formula, symmetry, case, method, remark, result
Nb2V2Pt intermetallic, #13, "SL with (m, n) = (2, 2)", PET-MAD-S 1.6 (machine-learned potential), -, E_form -0.22 eV atom⁻¹
TaNbNi3 intermetallic, #99, "SL with (m, n) = (1, 1)", PBEsol, -, V/N 13.3 Å³ per atom
CuAgAs2S2, #26, "SL with (m, n) = (1, 1)", MS2, doubtful: it includes the strain energy of another functional's geometry, E_form -0.06 eV atom⁻¹
U2BiSbTe2, #115, "SL with (m, n) = (1, 1)", TM, -, N(E) within ~0.4 eV of EF 1.139 states/eV per atom; spin polarization ratio near the Fermi energy 78.68 %; highest spin magnetic moment among all atomic sites 2.553 μ_B
ordered InSe0.5S0.5, -, "two-dimensional structure, bilayer, 180° twist, S on top of Se", LDA, doubtful, electron affinity χ 4.57 eV
HfZrTi2Te8, P2/m, 2 + 2 superlattice, HSE06+D3(BJ), -, N(E) within ~0.4 eV of EF 0.250 states/eV per atom
BeMg2SSe2, #44, -, r2SCAN, doubtful, direction-averaged hole mass mh (harmonic mean) 0.589 m_e
HfZrTi2Ge8, Pmm2, 2 + 2 superlattice, PBEsol, -, E_form -0.57 eV atom⁻¹
TiCo2Cu intermetallic, #123, -, r2SCAN, doubtful, compression modulus 187 GPa
TaNbAu8Ag2 intermetallic, #123, "SL with (m, n) = (1, 1)", PBEsol, -, E_form -0.09 eV atom⁻¹
Ti2Al3Pt3 intermetallic, #166, "SL with (m, n) = (2, 2)", OFR2, doubtful: it includes the strain energy of another functional's geometry, E_form -0.73 eV atom⁻¹
Ti2TaNbBi2 intermetallic, #99, "SL with (m, n) = (1, 1)", MS-PBEl, -, computed band gap 0.00 eV
chalcopyrite CuBSe2, #122, -, LDA, -, V/N 16.1 Å³ per atom
hafnium titanium carbide HfTiC, #160, "SL with (m, n) = (1, 1)", PET-OMAD-S (machine-learned potential), -, "isotropic shear modulus μ (Hill approximation) 67.37 GPa; E_Hill 172.7 GPa; maximum zone-centre vibrational frequency of the computational cell 683.2 cm^-1; VRH Poisson's ratio 0.282; longitudinal sound speed in the polycrystalline material 4.960 km/s; speed of sound (shear waves, polycrystal) 2.734 km/s"
KBiSTe, #11, -, PBEsol, -, computed band gap 1.08 eV
BaSrGaNbO6, #216, "SL with (m, n) = (1, 1)", PBEsol, -, E_form -2.82 eV atom⁻¹
Zr2Al3 intermetallic, #43, -, PBEsol, -, V/N 18.3 Å³ per atom
ordered GeAs0.5P0.5, #38, "SL with (m, n) = (3, 3)", r2SCAN, "doubtful: the k-mesh, or the interpolation on it, may be too coarse", N(E) within ~0.4 eV of EF 0.212 states/eV per atom
LaPd2SbAs, #129, -, PBEsol, -, V/N 20.7 Å³ per atom
A15 V3Sn, -, -, PBEsol+SOC, -, N(E) within ~0.4 eV of EF 1.405 states/eV per atom
MoWPt4Pd4 intermetallic, #10, "SL with (m, n) = (1, 1)", MACE-MPA-0 (machine-learned potential), -, V/N 15.3 Å³ per atom
scandium indium gallium sulfide Sc4InGaS2, #164, "SL with (m, n) = (2, 2)", PBEsol, -, N(E) within ~0.4 eV of EF 0.539 states/eV per atom
BaSrZn4Bi4 intermetallic, #59, "SL with (m, n) = (2, 2)", r2SCAN, -, mean bond length at the Sr site for 16-fold coordination 3.737 Å
strontium platinum antimonide SrPt2Sb2, #129, -, MS-PBEl, -, N(E) within ~0.4 eV of EF 0.479 states/eV per atom
OsRuAl4 intermetallic, #14, "SL with (m, n) = (2, 2)", r2SCAN, -, mean bond length at the Ru site for 10-fold coordination 2.635 Å; mean bond length at the Os site for 10-fold coordination 2.642 Å
3R-NbSe2, R3m, -, HSE06+D3(BJ), -, elastic constant C33 85.02 GPa; elastic constant C44 22.45 GPa; VRH Poisson's ratio 0.231
GaTeSiAs, -, "two-dimensional structure, 2L, parallel orientation, Te eclipsing Te", rev-vdW-DF2, -, bilayer E_bind per unit area 0.279 J m-2
Mg4La6GaSn, Cmmm, 1 + 1 superlattice, HSE06, -, computed band gap 0.00 eV
TiPt4 intermetallic, #166, -, mBEEF, doubtful: it includes the strain energy of another functional's geometry, E_form -0.36 eV atom⁻¹
cobalt palladium boride CoPdB2, #26, "SL with (m, n) = (1, 1)", PET-OMat-S (machine-learned potential), -, "isotropic shear modulus μ (Hill approximation) 78.84 GPa; E_Hill 211.8 GPa; maximum zone-centre vibrational frequency of the computational cell 756.5 cm^-1; VRH Poisson's ratio 0.344; longitudinal sound speed in the polycrystalline material 6.271 km/s; speed of sound (shear waves, polycrystal) 3.061 km/s"
Zr4C3S, #65, -, revTPSS, doubtful: it includes the strain energy of another functional's geometry, E_form -1.18 eV atom⁻¹
InAlPSb, #115, -, PET-OMat-S (machine-learned potential), -, V/N 28.0 Å³ per atom